Computed values

the reaction CHCHO* → CHCO* + H* on Rh(211) by optB88-vdW//rev-vdW-DF2 (remark: not checked against measurements) -> reaction energy E_rxn, non-interacting separate adsorbates -0.46 eV
amorphous In-Ga-Zn oxide (In:Ga:Zn = 2:1:2), O atom (bonded to 4 In at 2.14 to 2.28 Å), defect-free, quenched sample 4 by r2SCAN with semicore states (remark: such values missed their lab check; a learned potential made the glass) -> NQCC C_Q for ¹⁷O -1.95 MHz
the gas-phase dissociative ionization e⁻ + HONO → N(OH)⁺ + O + 2 e⁻, parent molecule: nitrous acid by CCSD(T)//ωB97X-D3(BJ) -> 0 K thermochemical threshold energy 15.19 eV
Co_Cu substitution at the (101)[010] STGB in θ-CuAl2, GB solute coverage = 4.34 atoms nm⁻² by LAK + Landauer transport (remark: the same calculation in r2SCAN missed its lab check on pure metals' clean boundaries; a lower structure of the clean boundary exists; may not be converged) -> RA_doped − RA_clean 0.332 fΩ m², RA product 1.01 fΩ m², average electron reflection coefficient 49.1 %, Landauer conductance per unit area 0.4868 ×10¹⁵ S/m²